* AlTiB2O6 [C2/c, monoclinic]: r2SCAN+U calculated E_gap 2.2 eV